Calculated properties

Task: estimate the r2SCAN ΔSCF on r2SCAN+rVV10 geometries result for a surface Hf atom (bonded to 6 O, and to F of the adsorbate; 1.1 Å below the adsorbate-free surface's top heavy atom) beside intact adsorbed ClF3 on bare monoclinic HfO2(-111) (coverage 0.76 per nm²) (remark: its lab check passed, but had no case like this; its calibration, in a metal, may not carry over; at best metastable, as a reacted form is lower; less sure for a transition metal in a compound).
Answer: Hf 4f7/2 core-level binding energy (CLBE, from the surface's pre-adsorption vacuum level, aligned to one measured peak) 21.85 eV